Simulation summary

- rhombohedral As: LDA (VWN) mean density of states in a window of roughly ±0.2 eV centred on EF 0.089 states/eV per atom
- TiWInC (P63mc): TM mean density of states in a window of roughly ±0.2 eV centred on EF 0.401 states/eV per atom
- ZrTiNi2Cu2In2 (P-4m2), on the lattice of ZrTiPd2Cu2In2: GGA-PBEsol mean density of states in a window of roughly ±0.2 eV centred on EF 0.539 states/eV per atom
- HfFeIrIn (F-43m), +1.2% biaxial strain in the (110) plane: GGA-PBEsol mean density of states in a window of roughly ±0.2 eV centred on EF 0.273 states/eV per atom, average electron speed at the Fermi level 2.379 10⁵ m/s, strain energy per atom 5.093 meV per atom, average in-plane normal stress (+ tensile, − compressive) 4.194 GPa
- YCdSi (P-62m): GGA-PBEsol mean density of states in a window of roughly ±0.2 eV centred on EF 0.780 states/eV per atom
- ZrRu3B (Pm-3m), on the lattice of TaRu3B: GGA-PBEsol mean density of states in a window of roughly ±0.2 eV centred on EF 0.497 states/eV per atom, Drude plasma energy ħω_p averaged over directions 4.880 eV, direction-averaged ρλ 11.43 10⁻¹⁶ Ω m²
- TaIr5 (Cmmm), +0.75% biaxial strain in the (001) plane: GGA-PBEsol mean density of states in a window of roughly ±0.2 eV centred on EF 0.618 states/eV per atom, strain energy per atom 3.125 meV per atom, average in-plane normal stress (+ tensile, − compressive) 4.557 GPa
- Hf4N (Pm-3m): MVS mean density of states in a window of roughly ±0.2 eV centred on EF 0.802 states/eV per atom
- CaPt2GaGe (I4mm): optB86b-vdW mean density of states in a window of roughly ±0.2 eV centred on EF 0.542 states/eV per atom
- VPt (P4/mmm), +2% uniaxial strain along [001]: HSE06 mean density of states in a window of roughly ±0.2 eV centred on EF 0.422 states/eV per atom, average electron speed at the Fermi level 7.071 10⁵ m/s, strain energy per atom 6.175 meV per atom, uniaxial tensile stress (negative in compression) 7.860 GPa
- LaInN (P4/nmm): WC (remark: doubtful) mean density of states in a window of roughly ±0.2 eV centred on EF 0.747 states/eV per atom
- α-VIr (Cmmm), +2.4% uniaxial strain along [010]: WC mean density of states in a window of roughly ±0.2 eV centred on EF 0.701 states/eV per atom, average electron speed at the Fermi level 2.596 10⁵ m/s